First-principles data

beta-Ga2O3 in C2/m, Zn–Zn defect pair (Zn(Ga)–Zn(Ga)), charge -1, spin 1/2, on the Ga site with 4 O at a mean 1.84 Å and the Ga site with 4 O at a mean 1.84 Å, about Cs symmetry, nucleus: O with 3 Ga at 1.85 to 1.99 Å, 2.55 Å from the atom with the most spin / DFT-HSE06 / local p-channel spin population (PAW-sphere projection): 0.085 electrons